Simulation summary

Calculations on an O atom (of a hydroxyl; neighbours Ga at 2.05 Å (which has 5 O), In at 2.15 Å (3 O); H at 0.969 Å; 0.97 Å from the defect) at interstitial H (charge -1; as a hydroxyl; nearest metals Ga at 2.4 Å, In at 2.5 Å, Ga at 3.0 Å, In at 3.3 Å and Ga at 3.3 Å) in non-crystalline In–Ga–Zn oxide with [In]:[Ga]:[Zn] = 1:2:1 with r²SCAN ΔSCF (remark: a learned potential made the glass; metals trap two of the electrons, and in HSE06 such forms are almost never as stable as charge +1; includes a lasting rearrangement of the glass; without the cell's charged background, about 0.2 eV higher per unit of positive charge) yield a core-level O 1s binding-energy shift (relative to its element's mean in the defect-free film) of 1.07 eV.